Calculated properties

[r2SCAN meta-GGA] SrPtF6 (R-3m): average QTAIM charge of Sr = 1.78 e, average QTAIM charge of Pt = 2.02 e, average QTAIM charge of F = -0.63 e
[r2SCAN+U+rVV10] MoRbH2Cl8 (P-1, no. 2): average QTAIM charge of Rb = 0.90 e, average QTAIM charge of Mo = 2.18 e, average QTAIM charge of H = 0.37 e, average QTAIM charge of Cl = -0.48 e
[r2SCAN meta-GGA] V-Rh-Pt compound V2Rh3Pt3 (Pm, no. 6): average QTAIM charge of V = 1.37 e, average QTAIM charge of Rh = -0.25 e, average QTAIM charge of Pt = -0.66 e
[r2SCAN+rVV10] Ba-In-Bi compound Ba3InBi (C2/m, no. 12): average QTAIM charge of Ba = 1.09 e, average QTAIM charge of In = -1.54 e, average QTAIM charge of Bi = -1.73 e
[r2SCAN meta-GGA] EuCdB5O10 (P21/c): average QTAIM charge of Eu = 2.20 e, average QTAIM charge of Cd = 1.41 e, average QTAIM charge of B = 2.43 e, average QTAIM charge of O = -1.58 e
[r2SCAN meta-GGA] Ba-Ag-Zn-Al compound Ba2AgZn6Al (C2/m, no. 12): average QTAIM charge of Ba = 1.21 e, average QTAIM charge of Ag = -0.68 e, average QTAIM charge of Zn = -0.41 e, average QTAIM charge of Al = 0.72 e
[r2SCAN meta-GGA] Zr-Ti-Au compound ZrTiAu4 (P4/mmm, no. 123): average QTAIM charge of Zr = 1.78 e, average QTAIM charge of Ti = 1.55 e, average QTAIM charge of Au = -0.83 e
[r2SCAN meta-GGA] Ti-Cr compound Ti2Cr (I4/mmm, no. 139): average QTAIM charge of Ti = 0.49 e, average QTAIM charge of Cr = -0.98 e
[r2SCAN meta-GGA] Ni-Ir-Pt compound Ni4IrPt4 (I4/mmm, no. 139): average QTAIM charge of Ni = 0.39 e, average QTAIM charge of Ir = -0.17 e, average QTAIM charge of Pt = -0.35 e
[r2SCAN meta-GGA] palladium gold telluride Pd9AuTe2 (P4/mmm, no. 123): average QTAIM charge of Pd = -0.07 e, average QTAIM charge of Au = -0.21 e, average QTAIM charge of Te = 0.41 e
[r2SCAN+rVV10] In4ICl3 (Cmmm, no. 65): average QTAIM charge of In = 0.74 e, average QTAIM charge of I = -0.61 e, average QTAIM charge of Cl = -0.78 e
[r2SCAN+rVV10] C6H4BO2Br (C2/c, no. 15): average QTAIM charge of C = 0.14 e, average QTAIM charge of H = 0.08 e, average QTAIM charge of B = 2.20 e, average QTAIM charge of O = -1.37 e, average QTAIM charge of Br = -0.63 e
[r2SCAN meta-GGA] Ti5Si2Te (I4/mcm, no. 140): average QTAIM charge of Ti = 1.04 e, average QTAIM charge of Si = -1.74 e, average QTAIM charge of Te = -1.73 e
[r2SCAN meta-GGA] strontium chromium neptunium sulfide Sr2CrNpS6 (P2_1/c, no. 14): average QTAIM charge of Sr = 1.57 e, average QTAIM charge of Cr = 1.44 e, average QTAIM charge of Np = 2.00 e, average QTAIM charge of S = -1.09 e
[r2SCAN+rVV10] potassium hexabromohafnate (P2_1/c, no. 14): average QTAIM charge of K = 0.86 e, average QTAIM charge of Hf = 2.33 e, average QTAIM charge of Br = -0.68 e
[r2SCAN meta-GGA] yttrium aluminum arsenide Y5Al2As (I4/mcm, no. 140): average QTAIM charge of Y = 1.27 e, average QTAIM charge of Al = -2.10 e, average QTAIM charge of As = -2.05 e
[r2SCAN meta-GGA] Ti-Mo-Au compound Ti3Mo2Au (P4/mmm, no. 123): average QTAIM charge of Ti = 1.19 e, average QTAIM charge of Mo = -1.09 e, average QTAIM charge of Au = -1.38 e
[r2SCAN meta-GGA] Cr-Mn-Ru compound CrMn2Ru5 (Cm, no. 8): average QTAIM charge of Cr = 0.77 e, average QTAIM charge of Mn = 0.60 e, average QTAIM charge of Ru = -0.39 e
[r2SCAN meta-GGA] rubidium palladium oxide Rb4PdO4 (C2/m, no. 12): average QTAIM charge of Rb = 0.82 e, average QTAIM charge of Pd = 1.09 e, average QTAIM charge of O = -1.10 e
[r2SCAN meta-GGA] Mg-Au-Al compound MgAuAl2 (Cmcm, no. 63): average QTAIM charge of Mg = 1.60 e, average QTAIM charge of Au = -3.73 e, average QTAIM charge of Al = 1.07 e
[r2SCAN meta-GGA] tantalum aluminum carbide Ta3AlC2 (P6_3/mmc, no. 194): average QTAIM charge of Ta = 1.33 e, average QTAIM charge of Al = -0.07 e, average QTAIM charge of C = -1.97 e
[r2SCAN meta-GGA] rubidium copper thorium sulfide Rb2Cu2ThS4 (C2/m, no. 12): average QTAIM charge of Rb = 0.81 e, average QTAIM charge of Cu = 0.45 e, average QTAIM charge of Th = 2.30 e, average QTAIM charge of S = -1.21 e
[r2SCAN meta-GGA] Y-Sc-Rh compound YSc3Rh (Pmmn, no. 59): average QTAIM charge of Y = 1.06 e, average QTAIM charge of Sc = 0.71 e, average QTAIM charge of Rh = -3.19 e
[r2SCAN meta-GGA] GaZn2O2N (Cmc2_1, no. 36): average QTAIM charge of Zn = 1.23 e, average QTAIM charge of Ga = 1.76 e, average QTAIM charge of O = -1.31 e, average QTAIM charge of N = -1.60 e
[r2SCAN meta-GGA] Pd-Au-Ga compound Pd2Au3Ga2 (C2/m, no. 12): average QTAIM charge of Pd = -0.28 e, average QTAIM charge of Au = -0.26 e, average QTAIM charge of Ga = 0.66 e
[r2SCAN+U] YNi2PaO6 (P21/c): average QTAIM charge of Y = 2.27 e, average QTAIM charge of Ni = 1.28 e, average QTAIM charge of Pa = 2.95 e, average QTAIM charge of O = -1.30 e
[r2SCAN meta-GGA] Ni-Pt-Zn compound NiPtZn (C2/m, no. 12): average QTAIM charge of Ni = 0.19 e, average QTAIM charge of Pt = -0.74 e, average QTAIM charge of Zn = 0.55 e
[r2SCAN meta-GGA] Pt2Cs5At (I4/mcm, no. 140): average QTAIM charge of Cs = 0.70 e, average QTAIM charge of Pt = -1.33 e, average QTAIM charge of At = -0.81 e
[r2SCAN+rVV10] BaCsSbSe4 (P2_1/m, no. 11): average QTAIM charge of Cs = 0.82 e, average QTAIM charge of Ba = 1.48 e, average QTAIM charge of Sb = 1.17 e, average QTAIM charge of Se = -0.87 e
[r2SCAN meta-GGA] silver titanium sulfide Ag8TiS6 (Pna2_1, no. 33): average QTAIM charge of Ag = 0.40 e, average QTAIM charge of Ti = 1.79 e, average QTAIM charge of S = -0.83 e
[r2SCAN meta-GGA] strontium indium rhenium nitride Sr2InReN4 (P-1, no. 2): average QTAIM charge of Sr = 1.54 e, average QTAIM charge of In = 0.59 e, average QTAIM charge of Re = 2.21 e, average QTAIM charge of N = -1.47 e
[r2SCAN+rVV10] C12H13CuNO3 (P-1, no. 2): average QTAIM charge of N = -1.33 e, average QTAIM charge of H = 0.06 e, average QTAIM charge of Cu = 1.21 e, average QTAIM charge of C = 0.25 e, average QTAIM charge of O = -1.20 e